Calculations on Zr3Ir2PdZnAl2 (space group #38) with r²SCAN yield an average imaginary part of the interband relative permittivity (800–2500 nm) of 34.